{"compound": "BeGeAsP(110) surface", "space_group": "No. 9", "system": "terminated by Be over P and, on the other side, terminated by As over Be", "method": "DFT (r2SCAN)", "average surface energy [J m-2]": 1.21, "average isotropic surface stress (positive = tensile) [N/m]": 1.4}
{"compound": "rock-salt CaS", "space_group": "Fm-3m", "system": "interstitial Li, in the growth that favours it most", "method": "r2SCAN with HSE06 band edges", "formation energy at the VBM for charge state +1 [eV]": -1.92, "formation energy at the VBM for charge state 0 [eV]": 1.45}
{"compound": "vanadium palladium carbide (V2PdC)", "space_group": "No. 166", "system": "(0001) surface plane, terminated by Pd over V", "method": "DFT (r2SCAN)", "WF [eV]": 4.23}
{"compound": "tungsten cobalt phosphide (WCoP)", "space_group": "No. 62", "method": "DFT (r2SCAN)", "N(EF) with SOC [per eV per atom]": 0.39, "spin-orbit-corrected cohesive energy E_coh [eV per atom]": 5.55}
{"compound": "α-MnS", "space_group": "No. 225", "system": "Mn vacancy (v_Mn) diffusion, ion charge: 2, path: the easiest", "method": "HSE06 on a learned potential's paths", "migration energy ΔEm [eV]": 1.00}
{"compound": "Mg2GeO4", "space_group": "No. 74", "system": "Sb replacing Ge (Sb_Ge), optimal growth conditions for forming the defect", "method": "r2SCAN with HSE06 band edges", "remark": "further charges may be stable", "formation energy at the VBM for charge state +1 [eV]": -2.88, "formation energy at the VBM for charge state -1 [eV]": 6.06}
{"compound": "alpha-PbO2-type MgF2", "system": "Y replacing Mg (Y_Mg)", "method": "r2SCAN with HSE06 band edges", "remark": "further charges may be stable", "number of unpaired electrons (q = +1)": 0.00, "number of unpaired electrons (q = 0)": 1}
{"compound": "ordered ZnTe0.5Se0.5", "space_group": "No. 160", "system": "interstitial H atom (H_i)", "method": "DD-RSH-CAM", "(+1/-1) transition level above the valence band [eV]": 1.11, "(+1/-1) transition level below the conduction band [eV]": 0.89}
{"compound": "Cd3SiO5", "space_group": "No. 129", "system": "missing O atom (v_O), crystallographic site 2c, frac. coords. [0.25, 0.25, 0.89]", "method": "r2SCAN with HSE06 band edges", "remark": "further charges may be stable", "(+2/+1) double donor level above the valence band [eV]": 1.93, "(+2/+1) double donor level below the conduction band [eV]": 0.59, "(+1/0) donor level above the valence band [eV]": 1.97, "(+1/0) donor level below the conduction band [eV]": 0.54}
{"compound": "strontium tin oxide (SrSnO3)", "space_group": "No. 63", "system": "missing O atom (v_O), crystallographic site 4c, frac. coords. [0, 0.93, 0.25]", "method": "DD-RSH-CAM", "remark": "further charges may be stable", "(+2/+1) double donor level above the valence band [eV]": 3.91, "(+2/+1) double donor level below the conduction band [eV]": 1.56, "(+1/0) donor level above the valence band [eV]": 3.99, "(+1/0) donor level below the conduction band [eV]": 1.48, "(0/-2) transition level above the valence band [eV]": 5.13, "(0/-2) transition level below the conduction band [eV]": 0.34}
{"compound": "CuAu-ordered GaAs0.5P0.5", "system": "O replacing As (O_As)", "method": "hybrid DFT (HSE06)", "(+1/-1) transition level above the valence band [eV]": 1.00, "(+1/-1) transition level below the conduction band [eV]": 0.89}
{"compound": "BaRuP", "space_group": "P4/nmm", "method": "r2SCAN+rVV10", "formation energy [eV per atom]": -0.97}